With PBEsol, we obtain for SnGe4Si (Imm2) (-1% biaxial strain in the (001) plane) a lattice constant a of 4.047 angstrom, a unit-cell edge length b of 4.063 angstrom, a lattice parameter c of 17.48 angstrom, a mass per unit volume of 5.054 g cm⁻³, an average nearest-neighbour interatomic distance of 2.470 angstrom and a shortest Si nearest-neighbour distance of 2.432 angstrom.
With PBEsol, we obtain for Pt2Pd2GeSi3 (Pm) (under uniaxial strain of -2.25% in the [010] direction) a lattice constant a of 5.644 angstrom, a unit-cell edge length b of 3.490 angstrom, a lattice parameter c of 6.085 angstrom, a mass per unit volume of 10.53 g cm⁻³, an average nearest-neighbour interatomic distance of 2.445 angstrom and a shortest Pt nearest-neighbour distance of 2.409 angstrom.
With PBE, we obtain for In3GaPAs3 (Pm) a lattice constant a of 6.992 angstrom, a unit-cell edge length b of 4.243 angstrom, a lattice parameter c of 7.367 angstrom, a mass per unit volume of 5.090 g cm⁻³, an average nearest-neighbour interatomic distance of 2.543 angstrom and a β angle of the conventional unit cell of 90.00 degrees.
Calculations on GeSi5 (P3m1) (at 2 GPa) with PBEsol yield a lattice constant a of 3.848 angstrom, a lattice parameter c of 9.414 angstrom, a mass per unit volume of 2.930 g cm⁻³, an average nearest-neighbour interatomic distance of 2.345 angstrom, a shortest Ge nearest-neighbour distance of 2.369 angstrom and a longest Ge–neighbour distance in the first coordination sphere of 2.390 angstrom.
With PBE, we obtain for InGa2AlO6 (Cm) (+1% biaxial strain in the (100) plane) a lattice constant a of 12.61 angstrom, a unit-cell edge length b of 3.171 angstrom, a lattice parameter c of 6.021 angstrom, a mass per unit volume of 5.346 g cm⁻³, an average nearest-neighbour interatomic distance of 1.880 angstrom and a shortest In nearest-neighbour distance of 2.133 angstrom.
Calculations on Sn3GeS2Se6 (P-3m1) (biaxially strained by -1.6% in the (0001) plane) with PBE+D3(BJ) yield a lattice constant a of 3.682 angstrom, a lattice parameter c of 24.09 angstrom, a mass per unit volume of 5.674 g cm⁻³, an average nearest-neighbour interatomic distance of 2.640 angstrom, a shortest Se nearest-neighbour distance of 2.595 angstrom and a longest Se–neighbour distance in the first coordination sphere of 2.690 angstrom.
Calculations on ZnGeO2 (P4mm) (at 1 GPa) with r2SCAN+rVV10 yield a lattice constant a of 3.708 angstrom, a lattice parameter c of 4.023 angstrom, a mass per unit volume of 5.104 g cm⁻³, an average nearest-neighbour interatomic distance of 1.997 angstrom and a mean distance between the zinc site and the 4 closest atoms of 1.974 angstrom.
Calculations on CdHgO2 (P4/mmm) (biaxially strained by +1.5% in the (001) plane) with PBE yield a lattice constant a of 3.495 angstrom, a lattice parameter c of 4.755 angstrom, a mass per unit volume of 9.865 g cm⁻³, an average nearest-neighbour interatomic distance of 2.377 angstrom, a shortest Cd nearest-neighbour distance of 2.377 angstrom and a longest Cd–neighbour distance in the first coordination sphere of 2.471 angstrom.
Calculations on SiC (P6_3/mmc) with PBE yield a lattice constant a of 2.872 angstrom, a lattice parameter c of 4.755 angstrom, a mass per unit volume of 3.921 g cm⁻³, an average nearest-neighbour interatomic distance of 2.040 angstrom, a shortest C nearest-neighbour distance of 2.040 angstrom and a longest C–neighbour distance in the first coordination sphere of 2.040 angstrom. Experimentally, SiC (2H wurtzite, P63mc) has a density of 3.2 g/cm³ (single crystal, X-ray density, X-ray diffraction).
With PBE, we obtain for CdIn2Se2Te2 (C2) (under uniaxial strain of -1.5% in the [100] direction) a lattice constant a of 8.523 angstrom, a unit-cell edge length b of 12.24 angstrom, a lattice parameter c of 6.151 angstrom, a mass per unit volume of 5.373 g cm⁻³, an average nearest-neighbour interatomic distance of 2.703 angstrom and a shortest Te nearest-neighbour distance of 2.816 angstrom.
Calculations on InBa2NbO6 (P4/mmm) (at a pressure of 3 GPa) with r²SCAN yield a lattice constant a of 4.120 angstrom, a lattice parameter c of 8.366 angstrom, a mass per unit volume of 6.765 g cm⁻³, an average nearest-neighbour interatomic distance of 2.173 angstrom, a shortest Ba nearest-neighbour distance of 2.831 angstrom and a longest Ba–neighbour distance in the first coordination sphere of 3.044 angstrom.
With PBE, we obtain for In3PAsSb (Cm) (biaxially strained by -2.4% in the (001) plane) a lattice constant a of 14.30 angstrom, a unit-cell edge length b of 4.323 angstrom, a lattice parameter c of 12.74 angstrom, a mass per unit volume of 5.314 g cm⁻³, an average nearest-neighbour interatomic distance of 2.636 angstrom and a shortest P nearest-neighbour distance of 2.562 angstrom.
Calculations on GaAl2B3N6 (Cm) with PBEsol yield a lattice constant a of 10.57 angstrom, a unit-cell edge length b of 2.828 angstrom, a lattice parameter c of 6.834 angstrom, a mass per unit volume of 4.043 g cm⁻³, an average nearest-neighbour interatomic distance of 1.667 angstrom and a β angle of the conventional unit cell of 105.1 degrees.
With PBEsol, we obtain for SnSiO4 (Cmmm) (-0.75% biaxial strain in the (010) plane) a lattice constant a of 6.228 angstrom, a unit-cell edge length b of 6.448 angstrom, a lattice parameter c of 2.934 angstrom, a mass per unit volume of 5.941 g cm⁻³, an average nearest-neighbour interatomic distance of 1.827 angstrom and a shortest Sn nearest-neighbour distance of 2.005 angstrom.
With PBEsol, we obtain for Ag5NiSn2 (Pm) (+2.4% biaxial strain in the (100) plane) a lattice constant a of 5.681 angstrom, a unit-cell edge length b of 4.753 angstrom, a lattice parameter c of 10.39 angstrom, a mass per unit volume of 9.896 g cm⁻³, an average nearest-neighbour interatomic distance of 2.782 angstrom and a shortest Ni nearest-neighbour distance of 2.676 angstrom.
With PBE, we obtain for MnFe4Pt2Ni3 (Pm) a lattice constant a of 6.356 angstrom, a unit-cell edge length b of 2.666 angstrom, a lattice parameter c of 7.719 angstrom, a mass per unit volume of 11.09 g cm⁻³, an average nearest-neighbour interatomic distance of 2.526 angstrom and a β angle of the conventional unit cell of 104.8 degrees.
With PBE+U, we obtain for Mo4Cr2TlO17 (P-3m1) a lattice constant a of 5.498 angstrom and a lattice parameter c of 14.37 angstrom.
Calculations on ZrTa3C4 (C2/m) (biaxially strained by -0.5% in the (001) plane) with r²SCAN yield a lattice constant a of 10.05 angstrom, a unit-cell edge length b of 4.503 angstrom, a lattice parameter c of 9.057 angstrom, a mass per unit volume of 12.35 g cm⁻³, an average nearest-neighbour interatomic distance of 2.232 angstrom and a shortest C nearest-neighbour distance of 2.211 angstrom.
With PBEsol, we obtain for Zn5S4Se (I-4m2) a lattice constant a of 3.830 angstrom, a lattice parameter c of 27.05 angstrom, a mass per unit volume of 4.470 g cm⁻³ and an average nearest-neighbour interatomic distance of 2.336 angstrom.
With PBE+U, we obtain for SrEu3Ge6Si2 (C2) a lattice constant a of 9.525 angstrom, a unit-cell edge length b of 9.478 angstrom, a lattice parameter c of 6.696 angstrom and a β angle of the conventional unit cell of 90.40 degrees.
With r²SCAN, we obtain for RuPdGeSi (P21) a lattice constant a of 4.793 angstrom, a unit-cell edge length b of 4.764 angstrom, a lattice parameter c of 4.896 angstrom, a mass per unit volume of 9.158 g cm⁻³, an average nearest-neighbour interatomic distance of 2.464 angstrom and a β angle of the conventional unit cell of 91.20 degrees.
Calculations on Mo3ReS8 (Imm2) (biaxially strained by -1.5% in the (010) plane) with PBE+D3(BJ) yield a lattice constant a of 3.086 angstrom, a unit-cell edge length b of 24.26 angstrom, a lattice parameter c of 5.371 angstrom, a mass per unit volume of 6.033 g cm⁻³, an average nearest-neighbour interatomic distance of 2.386 angstrom and a shortest Re nearest-neighbour distance of 2.372 angstrom.
With PBEsol, we obtain for TiGe2O6 (C222) (at a pressure of 2.5 GPa) a lattice constant a of 5.333 angstrom, a unit-cell edge length b of 9.633 angstrom, a lattice parameter c of 6.027 angstrom, a mass per unit volume of 3.101 g cm⁻³, an average nearest-neighbour interatomic distance of 1.738 angstrom and a shortest Ti nearest-neighbour distance of 1.788 angstrom.
With PBEsol, we obtain for Mg6PAs3 (R-3m) a lattice constant a of 8.591 angstrom, a lattice parameter c of 10.73 angstrom, a mass per unit volume of 2.916 g cm⁻³ and an average nearest-neighbour interatomic distance of 2.615 angstrom.
With r²SCAN, we obtain for TaNbP2 (Imm2) (Imm2 ordering, 33% unlike pairs) a lattice constant a of 3.326 angstrom, a unit-cell edge length b of 3.331 angstrom, a lattice parameter c of 34.33 angstrom, a mass per unit volume of 8.798 g cm⁻³ and an average nearest-neighbour interatomic distance of 2.532 angstrom.
With PBEsol, we obtain for In2GaBi3 (C222) (biaxially strained by -0.8% in the (100) plane) a lattice constant a of 6.898 angstrom, a unit-cell edge length b of 20.41 angstrom, a lattice parameter c of 4.733 angstrom, a mass per unit volume of 9.234 g cm⁻³, an average nearest-neighbour interatomic distance of 3.044 angstrom and a shortest In nearest-neighbour distance of 3.051 angstrom.
With PBEsol, we obtain for SiO2 (Pna21) a lattice constant a of 5.103 angstrom, a lattice parameter c of 5.059 angstrom, a mass per unit volume of 2.187 g cm⁻³, an average nearest-neighbour interatomic distance of 1.620 angstrom, a shortest O nearest-neighbour distance of 1.619 angstrom and a longest O–neighbour distance in the first coordination sphere of 1.621 angstrom. In experiments on SiO2 (hexagonal quartz-like), the density is 2.65 g/cm³.
Calculations on Mn5MoO8 (C2) with PBE+U yield a lattice constant a of 20.27 angstrom, a unit-cell edge length b of 6.348 angstrom, a lattice parameter c of 5.537 angstrom and a β angle of the conventional unit cell of 98.60 degrees.
With PBEsol, we obtain for NaScO2 (I4_1/amd) a lattice constant a of 4.387 angstrom, a lattice parameter c of 9.348 angstrom, a mass per unit volume of 3.690 g cm⁻³, an average nearest-neighbour interatomic distance of 2.115 angstrom, a shortest O nearest-neighbour distance of 2.084 angstrom and a longest O–neighbour distance in the first coordination sphere of 2.208 angstrom.
With PBE+U, we obtain for Gd3Co2B6 (P63/m) a lattice constant a of 8.419 angstrom and a lattice parameter c of 5.089 angstrom.
With PBEsol, we obtain for IrNiGeSi (Pmc2_1) (under uniaxial strain of -1.5% in the [010] direction) a lattice constant a of 3.469 angstrom, a unit-cell edge length b of 5.826 angstrom, a lattice parameter c of 5.403 angstrom, a mass per unit volume of 10.69 g cm⁻³, an average nearest-neighbour interatomic distance of 2.351 angstrom and a shortest Ge nearest-neighbour distance of 2.339 angstrom.
With PBEsol, we obtain for TiCo2Ta (P4/mmm) a lattice constant a of 4.248 angstrom, a lattice parameter c of 2.958 angstrom, a mass per unit volume of 10.78 g cm⁻³, an average nearest-neighbour interatomic distance of 2.588 angstrom, a shortest Co nearest-neighbour distance of 2.588 angstrom and a longest Co–neighbour distance in the first coordination sphere of 2.588 angstrom.